Compound, Space group, System, experiment, Theory, Remark, Result
orthorhombic disilicon dinitride oxide, "Cmc21, no. 36", "interstitial Cl diffusion, charge state +1", -, HSE06, -, migration barrier (along [0 0 1]) 0.80 eV
MgO, -, "K migration by the interstitial mechanism, rock-salt, charge +1", -, r2SCAN, "The lowest form's or the saddle's largest moves, in the smaller cell and then in HSE06, add up to over 0.8 Å, so HSE06's value is less sure; this method missed its lab check", migration barrier (in all three dimensions) 1.23 eV
BaSr3Ti4O12, "P4/mmm, no. 123", "Ba vacancy (V_Ba) diffusion, ion charge: 2, path: the easiest", -, r2SCAN on a learned potential's paths, -, migration barrier 4.75 eV
BN, -, "Si migration by the interstitial mechanism, zinc-blende, charge 0", -, HSE06, "At the highest saddle the closed shell isn't the lowest electronic state; r2SCAN's value in the smaller cell, where this and the later corrections are taken, differs from the larger cell's by 0.22 eV; this method missed its lab check", migration barrier (in all three dimensions) 5.95 eV
silicon, -, "vacancy-mediated N diffusion on the Si sublattice, charge state 0, unpaired electrons: 1", -, HSE06, "The program warned of excitonic_instability at the lowest form or on the highest hop, so an electronic state may not be the lowest", migration barrier (in all three dimensions) 3.28 eV; top of the highest hop in which the guest moves 3.28 eV
anatase titanium dioxide, -, "interstitial Ni diffusion, charge state +2, unpaired electrons: 2", -, HSE06, this method missed its lab check, migration barrier (in all three dimensions) 0.68 eV
In2O3, Pbcn, "In migration by the vacancy mechanism, charge: 3, path: the easiest", -, HSE06 on a learned potential's paths, -, migration barrier 0.89 eV
ordered crystalline IGZO, -, "interstitial F diffusion, charge state -1", -, CCSD(T) embedded in RPA+, this method missed its lab check, migration barrier (along [0 1 0]) 1.07 eV
zinc telluride, -, "vacancy-mediated Al diffusion on the Zn sublattice, charge state -1", -, r2SCAN, -, migration barrier (in all three dimensions) 1.51 eV; top of the highest hop in which the guest moves 1.51 eV
GaP, -, "V migration by the interstitial mechanism, zinc-blende, charge 0, unpaired electrons: 5", -, RPA+ on r2SCAN's orbitals, -, migration barrier (in all three dimensions) 0.93 eV
monoclinic zirconium dioxide, "P21/c, no. 14", "interstitial In diffusion, charge state +1", -, r2SCAN, -, migration barrier (within the (1 0 0) plane) 2.11 eV; upper bound on the migration barrier (in all three dimensions) 2.16 eV
MgV2O4, I41/a, "Mg migration by the vacancy mechanism, charge: 2, path: the easiest", -, r2SCAN+U on a learned potential's paths, -, migration barrier 0.60 eV
germanium, -, "interstitial N diffusion, charge state +1", -, HSE06, "The final single points moved r2SCAN's barrier by -0.13 eV, so it depends on the k-points, or on which electronic state a run finds", migration barrier (in all three dimensions) 0.86 eV
Ca2Pt2Al, C2/c, "Ca migration by the vacancy mechanism, path: the easiest", -, r2SCAN on a learned potential's paths, -, migration barrier 0.84 eV
hexagonal lanthana, "P-3m1, no. 164", "vacancy-mediated Fe diffusion on the La sublattice, charge state -3, unpaired electrons: 5", -, r2SCAN, -, migration barrier (within the (0 0 1) plane) 1.49 eV; top of the highest hop in which the guest moves 1.36 eV; upper bound on the migration barrier (in all three dimensions) 2.04 eV
aluminum, -, vacancy-mediated Mn diffusion on the Al sublattice, "Al (Fm-3m): activation energy of diffusion 2.2 eV (for Mn, lattice diffusion)", r2SCAN, -, migration barrier (in all three dimensions) 1.21 eV; top of the highest hop in which the guest moves 1.21 eV; activation energy of diffusion 1.96 eV; vacancy formation energy 0.79 eV; solute-vacancy binding energy (positive if they attract) 0.04 eV